Calculated properties

[r2SCAN meta-GGA] SnSi₂CGe₂ (P3m1), pressurized to 10 GPa: a = 3.660 Å, unit cell dimension c = 18.40 Å, theoretical density = 5.168 g cm⁻³, ⟨dNN⟩ = 2.158 Å, shortest C–X distance (X in the first shell) = 1.869 Å, maximum distance from C to its first-shell neighbors = 1.869 Å
[DFT (PBE)] palladium monoselenide (P4₂/m), (001) in-plane biaxial strain of -1.5%: a = 6.735 Å, unit cell dimension c = 7.119 Å, theoretical density = 7.627 g cm⁻³, ⟨dNN⟩ = 2.462 Å, shortest Pd–X distance (X in the first shell) = 2.454 Å, maximum distance from Pd to its first-shell neighbors = 2.483 Å; vs measured: unstrained PdSe (B34, P42/m): a = 6.73, c = 6.91 Å; unstrained PdSe (P42/m): density 7.8 g/cm³